Calculated properties

At the DFT-r2SCAN level, AgCu2TiW in I4mm shows a DOS within ~0.2 eV of EF of 0.834 states/eV per atom.

According to DFT-PBEsol, HfO8Ti2Zr in Pm has an average volume per atom of 18.4 Å³ per atom.